CuIn4AlS8 [P-42m], on the lattice of CuIn4AlSe8 / DFT-r2SCAN (remark: without LO-TO splitting) / ω_max(Γ): 407 cm^-1
AuCuIn4 [I422] / DFT-PBEsol (remark: without LO-TO splitting) / ω_max(Γ): 190 cm^-1
ordered LaIn0.5Al0.5 [P4/mmm] / DFT-PBEsol / computed band gap: 0.00 eV
SrBaTi2N4 [P4mm] / HLE17 / computed band gap: 1.06 eV
CaRu2SiGe [I4mm] / DFT-PBEsol / density of states within about 0.2 eV of the Fermi energy: 0.413 states/eV per atom / Voigt–Reuss–Hill shear modulus: 61.43 GPa / Young's modulus (Voigt–Reuss–Hill average): 158.0 GPa / C11: 214.4 GPa / C12: 81.98 GPa / C13: 88.73 GPa
Sr2CaSbBr3 [P4/mmm] / HISS / computed band gap: 2.50 eV
BaMgBiF [P4/nmm] / DFT-PBEsol / average electron effective mass: 0.33 m0
Zr2InN [P63/mmc], +0.75% biaxial strain in the (0001) plane / DFT-HSE06 (remark: without LO-TO splitting) / ω_max(Γ): 519 cm^-1
Cs6OTeS [P3m1] / MACE-MPA-0 (machine-learned potential) / V/N: 41.9 A^3/atom
RuN2 [Pnnm], at 6 GPa / DFT-HSE06 / lowest optical-branch frequency at the BZ center (negative for an imaginary mode): 166.2 cm^-1
GaS [P63/mmc], started as NiAs type / rev-vdW-DF2 / formation energy per atom: -0.48 eV atom⁻¹; vs measured: GaS (hexagonal, P63/mmc): formation enthalpy -209.2 kJ/mol (298 K)
MgZnSSe [R3m] / HISS / computed band gap: 3.18 eV
ZrTi2Cu [P4/mmm] / DFT-PBEsol / lowest optical-branch frequency at the BZ center (negative for an imaginary mode): 118.5 cm^-1 / phonon-limited basal-plane resistivity at 300 K: 48.96 uOhm cm / phonon contribution to the c-axis resistivity at 300 K: 98.47 uOhm cm / e-ph coupling constant: 0.460 / 300 K electron mean free path: 2.879 nm
PbZn3S2Se2 [Pm] / DFT-PBEsol (remark: doubtful) / average electron effective mass: 0.19 m0
LaZrBiO6 [P312] / DFT-PBEsol / V/N: 15.1 A^3/atom
NbNi2Si2 [I4/mmm] / PET-OMat-S (machine-learned potential) / B_0: 190 GPa
MgS [P42/mnm] / DFT-r2SCAN / lowest optical-branch frequency at the BZ center (negative for an imaginary mode): 45.92 cm^-1
Mg4RhCu [P4/mmm] / DFT-PBEsol (remark: without LO-TO splitting) / ω_max(Γ): 332 cm^-1
CdBiO2I [I4mm] / AM05 / V/N: 20.6 A^3/atom
NaAgYInI6 [R3], +2% biaxial strain in the (0001) plane, other dimensions held / DFT-r2SCAN / strain energy per atom: 3.641 meV/atom / mean in-plane stress (negative in compression): 0.703 GPa
CaCrMnP2 [I-4m2], +1.5% biaxial strain in the (100) plane / vdW-DF2 / magnetic moment per atom: 0.62 Bohr magnetons per atom
SnNI [P4/nmm] / HSE06+D3(BJ) / computed band gap: 0.00 eV
ordered Ba2Zn0.5Cd0.5 [Cmmm], -4.5% biaxial strain in the (001) plane, other dimensions held / optB86b-vdW / computed band gap: 0.00 eV
ordered In2Se2.5S0.5 [Pm] / DFT-PBEsol / Voigt–Reuss–Hill shear modulus: 12.40 GPa / Young's modulus (Voigt–Reuss–Hill average): 32.41 GPa / ν_VRH: 0.306 / aggregate compressional wave velocity V_P: 2.814 km/s / polycrystalline shear wave velocity: 1.487 km/s
CuGaSnTe4 [I-4] / MACE-MPA-0 (machine-learned potential) / formation energy per atom: -0.25 eV atom⁻¹
Pd2CuSn2 [P-3m1] / DFT (LDA) / density of states within about 0.2 eV of the Fermi energy: 0.285 states/eV per atom
VRuBi [F-43m] / r²SCAN+SOC / orientationally averaged effective hole mass (harmonic average): 0.791 m0
rock-salt ScS [Fm-3m] / DFT-PBEsol / B_0: 111 GPa
KNa2H3 [Immm] / DFT-PBEsol / V/N: 17.0 A^3/atom
AlPbO3 [P-31m] / DFT-PBEsol / lowest optical-branch frequency at the BZ center (negative for an imaginary mode): 73.62 cm^-1
Al2ZrO5 [Cmcm] / DFT-HSE06 / computed minimum direct band gap: 6.640 eV
MnGe [P6/mmm], on the lattice of MnSn / DFT (LDA) / magnetic moment per atom: 1.04 Bohr magnetons per atom; vs measured: unstrained MnGe (B20, P213): saturation moment per atom 0.95 μB (in a saturating field, 5 K, approximate; field-induced technical saturation above about 13 T, helimagnet, magnetization curves)